DFT results

Sr2TeF2 in I4/mmm
functional: DFT-r2SCAN
rms displacement along one axis at 298 K (Sr): 0.097 Å
rms displacement along one axis at 298 K (Te): 0.104 Å
rms displacement along one axis at 298 K (F): 0.105 Å

KZn4SbO7 in P63mc
functional: DFT-r2SCAN
rms displacement along one axis at 298 K (K): 0.128 Å
rms displacement along one axis at 298 K (Zn): 0.083 Å
rms displacement along one axis at 298 K (Sb): 0.060 Å
rms displacement along one axis at 298 K (O): 0.094 Å

Cr2HfS4 in C2/m
functional: DFT-r2SCAN
rms displacement along one axis at 298 K (Cr): 0.083 Å
rms displacement along one axis at 298 K (Hf): 0.075 Å
rms displacement along one axis at 298 K (S): 0.085 Å

Hf2TiC3 in P-3m1
functional: DFT-r2SCAN
rms displacement along one axis at 298 K (Hf): 0.045 Å
rms displacement along one axis at 298 K (Ti): 0.055 Å
rms displacement along one axis at 298 K (C): 0.058 Å